Computed values

RPA@r²SCAN run on BaMgO2 in P4/mmm (remark: doubtful: the cell and its end members may not have kept one structure) finished: mixing enthalpy with respect to Fm3̄m MgO and Fm3̄m BaO = 674.4 meV per atom
MACE-MPA-0 (machine-learned potential) run on Ba3 Mg1 O4 in Pm3̄m, #221 (remark: doubtful: the cell and its end members may not have kept one structure) finished: mixing enthalpy with respect to Fm3̄m MgO and Fm3̄m BaO = 329.3 meV per atom